DFT-PBEsol run on Hf3Si5C4Ge4 [P3m1], at 5 GPa finished: electronic density of states near the Fermi level (within about 0.4 eV) = 0.249 states/eV per atom